Calculations on an O atom (bonded to 1 In, 1 Ga and 2 Zn; 3.40 Å from the defect) at an O vacancy holding one H (charge +1; as H on metal; the missing O was bonded to 1 In, 2 Ga and 1 Zn; nearest metals Zn at 1.9 Å, In at 2.0 Å, Ga at 2.4 Å, Ga at 2.9 Å and Ga at 3.2 Å) in amorphous In-Ga-Zn oxide (In:Ga:Zn = 1:2:1) with r2SCAN (remark: such values missed their lab check; a learned potential made the glass; includes a lasting rearrangement of the glass) yield a C_Q(¹⁷O) of 3.34 MHz and a quadrupolar asymmetry of 0.07.
Calculations on chromium at the gallium position (CrGa) in InGaZnO4 in P2/m (Ga and Zn ordered in rows, charge 0, spin 3/2, about Cs symmetry, nucleus: In with 6 O at 2.15 to 2.21 Å, 3.63 Å from the atom with the most spin, mean of 2 alike) with r²SCAN on HSE06 geometries (remark: the isotropic part lacks core polarization) yield a ¹¹⁵In isotropic hyperfine constant of 23.1 MHz and a ¹¹⁵In dipolar hyperfine coupling T (A∥ = A_iso + 2T) of 0.90 MHz.
With PBEsol on rescaled r²SCAN geometries, we obtain for NiSi in Pnma (remark: not checked against measurements) a bulk Sharvin conductance per unit area in the [001] direction at room temperature of 0.511 ×10¹⁵ S/m².
With transition-state theory on optB88-vdW//r²SCAN+rVV10, we obtain for HfCl4 adsorbed on a full inhibitor layer of butyltrihydroxysilane (bound by Si(nBu)(OH)3 → SiC4H11O3* + ½ H2; 5.4 per nm²), less one molecule per cell, on clean W(110) (1.48 nm² surface unit cell, gas-phase pressure of 10 Pa) (remark: not checked against measurements; the reference layer relaxed to a lower form; with estimated vibrations) a log10 of the equilibrium site occupancy (fraction of sites) by the intact molecule at 250 °C, neglecting reactions of -8.2.
With rev-vdW-DF2//r²SCAN+rVV10, we obtain for tetramethylethylenediamine adsorbed on α-cristobalite SiO2(101) with 4.9 single silanols per nm² (coverage 0.61 per nm², intact) (remark: the same calculation in r2SCAN+rVV10 missed its lab check) an adsorption energy, negative when adsorption is favourable of -1.37 eV.
Calculations on the elementary step CH3C(C)CCH2* + O* → CH3C(C)CCH* + OH* on Ru(0001) with harmonic transition-state theory on r²SCAN+rVV10//rev-vdW-DF2 (remark: the same calculation in rev-vdW-DF2 missed its lab check on barriers) yield a log₁₀(k1/s⁻¹), forward step, per site with θ = 1 for each adsorbed reactant, T = 200 °C of -1.7, a log₁₀(k1/s⁻¹), forward step, per site with θ = 1 for each adsorbed reactant, T = 300 °C of 0.9, a log₁₀(k1/s⁻¹), forward step, per site with θ = 1 for each adsorbed reactant, T = 400 °C of 2.8 and a log10 of the reverse rate constant in s⁻¹ at 300 °C, per site at unit coverages of 3.7.
With r²SCAN on r²SCAN+rVV10 geometries, we obtain for a C atom (in C6H16NSi; bonded to H, N and 2 C; one of 2 alike) of reacted SiH3(NiPr2) (split into C6H16NSi (on O) and H (on Hf)) on bare monoclinic HfO2(-111) (coverage 0.76 per nm²) (remark: other products may be lower) a net Bader charge of the carbon atom in the ground state of 0.43 e, a Bader atomic charge q(C) in the core-hole final state, hole charge counted of -0.71 e and a change in adsorbate Bader electron population from the ground state to the core-hole state (overestimates electron transfer) of 0.11.
With PBEsol, we obtain for tetragonal (P42/nmc) Hf0.25Zr0.75O2 with Ge on 6.25% of the cation sites (stress-free, one quasi-random Zr23Hf7Ge2O64 cell) (remark: the same calculation in r2SCAN+rVV10 missed its lab check; the cell is held, and may deform if free) a mean static dielectric constant at fixed strain of 45.4, a lowest principal low-frequency permittivity at constant strain, electronic plus ionic of 20.4, an intermediate principal value of the clamped static dielectric tensor of 55.4 and a largest principal static relative permittivity ε^S of 60.4.
With transition-state theory on r²SCAN+rVV10, we obtain for MoCl5 adsorbed on a full inhibitor layer of tris(dimethylamino)(methyl)silane (bound by SiMe(NMe2)3 → SiC5H15N2* + C2H6N*; 1.3 per nm²), less one molecule per cell, on clean Mo(110) (1.54 nm² surface unit cell, gas-phase pressure of 10 Pa) (remark: not checked against measurements; with estimated vibrations) a log10 of the equilibrium site occupancy (fraction of sites) by the intact molecule at 400 °C, neglecting reactions of 0.0.
Calculations on nitrogen at the oxygen position (NO) in corundum (Al2O3) (+5 charge state, N relaxes to an interstitial-like position next to the vacated site) with PBEsol yield a N–O distance for the 2 nearest O atoms among the neighbors of N and of its initial site of 1.28 angstrom, a longitudinal force constant between N and each of the 2 nearest O atoms neighboring it or its starting site of 35.7 eV/Å², a N–Al distance for the 2 nearest Al atoms among the neighbors of N and of its initial site of 2.86 angstrom, a longitudinal force constant between N and each of the 2 nearest Al atoms neighboring it or its starting site of 0.4 eV/Å², a distance r(N–Al) to the 3rd–4th nearest Al (counting atoms neighbouring N or its initial position) of 3.05 angstrom and a longitudinal spring constant between nitrogen and its 3rd through 4th nearest aluminum atoms among the neighbors of its relaxed and initial positions of 0.5 eV/Å².
With HSE06, we obtain for the Σ19 (532)[-111] symmetric tilt grain boundary in rock-salt MgO (remark: not checked against measurements) an excess energy of the grain boundary per unit area of 2.624 J/m².
Calculations on interstitial P in zinc-blende InP in F-43m (charge +2, spin 1/2, about C3v symmetry, nucleus: P with 4 In at 2.50 to 2.57 Å, 4.93 Å from the atom with the most spin, mean of 3 alike) with DD-PBE0 on HSE06 geometries (remark: this charge is never the stable one; the isotropic part lacks core polarization) yield a ³¹P isotropic hyperfine interaction a_iso of 20.5 MHz and a dipolar ³¹P hyperfine coupling T (A∥ = A_iso + 2T) of 3.69 MHz.
With rev-vdW-DF2, we obtain for Zn in place of one Cu atom 2.1 Å below the Cu(111) surface a Zn z-coordinate relative to the top atoms of the clean slab (positive towards vacuum) of -2.04 angstrom, a Δr(Zn) relative to the lattice site of 0.02 angstrom, a shortest Zn–Cu distance of 2.56 angstrom, a Bader net atomic charge Q(Zn) of 0.24 e and a greatest distance moved by a host atom of 0.05 angstrom.
With ωB97M-V//ωB97X-D3(BJ), we obtain for gaseous AsO(OH) (name: hydroxooxoarsenic) an As(4p) character of the attached electron's orbital at the anion's equilibrium geometry of 67 %, an O(2p) character of the attached electron's orbital at the anion's equilibrium geometry of 28 %, a fraction of the relaxed anion's excess-electron orbital outside the occupied free-atom shells of 5 % and a r_rms of the extra electron's orbital in the relaxed anion of 1.8 angstrom.
Calculations on an O atom (in OS; bonded to S) of reacted SOCl2 (split into OS (on Rh) and 2 × Cl (on Rh)) on bare Rh(111) (coverage 1.01 per nm²) with RPBE ΔSCF on r²SCAN+rVV10 geometries (remark: not checked against measurements; other products may be lower) yield an O 1s BE shift (after adding the work function of the surface without adsorbates, reference: O attached to S in SOCl2 vapor) of -4.13 eV.
Calculations on ZnO (wurtzite), Mg content 33.3% of cation sites (biaxially strained (+2%) (0001) film, single Zn32Mg16O48 SQS, coherent polarization reversal through the layered hexagonal phase) with r2SCAN (remark: the same calculation in r2SCAN+rVV10 missed its lab check; real films switch at far lower fields) yield an intrinsic coercive field for forward switching, from the steepest slope of the energy path of 14.5 MV/cm and an intrinsic coercive field from the maximum slope of the switching path, backward of 14.5 MV/cm.
With HSE06 on r²SCAN geometries, we obtain for a Ga atom (with a share of the trapped electrons; neighbours O at 1.88, 1.94, 1.95 and 2.14 Å; nearest metal In at 2.80 Å; 1.66 Å from the defect) at an O vacancy (charge 0; the missing O was bonded to 1 In, 1 Ga and 2 Zn; nearest metals Ga at 1.7 Å, In at 1.9 Å, Zn at 2.0 Å, Zn at 2.6 Å and Ga at 2.8 Å) in amorphous mixed oxide of indium, gallium and zinc in the atomic proportions 2:1:3 (remark: such values missed their lab check; a learned potential made the glass; it may ionize in a larger cell) a C_Q(⁷¹Ga) of -12.6 MHz and a quadrupolar asymmetry of 0.46.
Calculations on HfO2 in the polar orthorhombic Pca2_1 structure with Si replacing 6.25% of the cations, the dopants filling adjacent (001) cation planes of the polar phase in turn (fully relaxed (zero stress), Hf30Si2O64 supercell, single ferroelectric domain, Voigt axes 1 ∥ long lattice vector and 3 ∥ P counted from fluorite) with HSE06 (remark: not checked against measurements) yield a second-order elastic constant C11 of 278 GPa, a second-order elastic constant C22 of 384 GPa, a second-order elastic constant C33 of 387 GPa, a second-order elastic constant C23 of 123 GPa, a second-order elastic constant C13 of 74 GPa and a second-order elastic constant C12 of 110 GPa.
With r²SCAN+rVV10, we obtain for Ti-doped polar orthorhombic HfO2 (Pca2₁) with Ti on 6.25% of cation sites (εxx = εyy = -1% referred to the polar phase's (111) plane, this phase's own lowest-energy orientation, one SQS realization, Hf30Ti2O64) an ECN of Ti of 6.2, a mean bond length around Ti of 2.024 angstrom, an ECN of Hf of 6.8, a mean bond length around Hf of 2.122 angstrom, an ECN of O of 3.4 and a mean bond length around O of 2.113 angstrom.
With r2SCAN, we obtain for an O atom (bonded to 4 Zn at 1.90 to 2.05 Å) in a-InZnO (In:Zn = 1:3) (melt-quench model no. 1, without defects) (remark: such values missed their lab check; a learned potential made the glass) a C_Q(¹⁷O) of -1.01 MHz and a quadrupolar asymmetry of 0.80.
Calculations on atomic Cl adsorbed on Si(111), with one Cl on each top Si atom (0.87 adsorbates per nm²) with rev-vdW-DF2//r²SCAN+rVV10 (remark: not checked against measurements; a bond of the surface opens) yield an adsorption energy, negative when adsorption is favourable of -0.48 eV and an E_ads (vs. ½ Cl2) of 0.93 eV.